Computed values

At the r2SCAN level, the Cd-F pair (Cd$_{Ga}$–F$_{i}$) in wurtzite gallium(III) nitride (-1 charge state, slightly distorted from Cs to C1 symmetry) shows an interatomic distance d_F–Ga from the defect F, averaged over 2 adjacent Ga atoms of 2.022 Å and a total magnetic moment (spin contribution) of 1 Bohr magnetons.